We ran PET-OMAD-S (machine-learned potential) on the (010) face of ordered HgS$_{0.5}$Se$_{0.5}$ [Cm, #8] (8.5 Å slab) and found that its specific surface energy is 0.2 J/m2.